First-principles data

Within LDA, HfO₂ in the polar orthorhombic Pca2_1 structure with Al replacing 3.12% and Gd replacing 3.12% of the cations, charge-balanced by vacancies on 1.56% of the O sites (stress-free, one Hf₃₀AlGdO₆₃ SQS, homogeneous ferroelectric reversal along the tetragonal-mediated path) (remark: the same calculation in r2SCAN+rVV10 missed its lab check; the tetragonal structure is distorted; real films switch at far lower fields) is found to have an intrinsic coercive field from the path's steepest slope (forward) of 18.7 MV/cm and an intrinsic coercive field from the path's steepest slope (backward) of 15.9 MV/cm.
Within r2SCAN, ZrO₂ in the polar orthorhombic Pca2_1 structure with Y replacing 6.25% and Si replacing 3.12% of the cations, charge-balanced by vacancies on 1.56% of the O sites (stress-free, one Zr₂₉Y₂SiO₆₃ SQS, homogeneous ferroelectric reversal, oxygen shifting across the cation planes via the Pbcm phase) (remark: the same calculation in r2SCAN+rVV10 missed its lab check; real films switch at far lower fields) is found to have an intrinsic coercive field from the path's steepest slope (forward) of 17.5 MV/cm and an intrinsic coercive field from the path's steepest slope (backward) of 18.6 MV/cm.
Within LDA, wurtzite AlN alloyed with Mg and Ti at 25% and 25% of the cation sites, respectively (fully relaxed, one Al₂₄Mg₁₂Ti₁₂N₄₈ SQS, uniform switching through the layered hexagonal (P6_3/mmc) structure) (remark: the same calculation in r2SCAN+rVV10 missed its lab check; probably an upper bound; real films switch at far lower fields) is found to have an intrinsic coercive field from the path's steepest slope (forward) of 6.6 MV/cm and an intrinsic coercive field from the path's steepest slope (backward) of 7.2 MV/cm.
Within LDA, vacancy-compensated Mg-doped Pca2₁ ZrO₂, Mg on 3.12% of cation sites and vacancies on 1.56% of O sites (stress-free, one Zr₃₁MgO₆₃ SQS, homogeneous ferroelectric reversal, oxygen shifting across the cation planes via the Pbcm phase) (remark: the same calculation in r2SCAN+rVV10 missed its lab check; real films switch at far lower fields) is found to have an intrinsic coercive field from the path's steepest slope (forward) of 14.3 MV/cm and an intrinsic coercive field from the path's steepest slope (backward) of 14.3 MV/cm.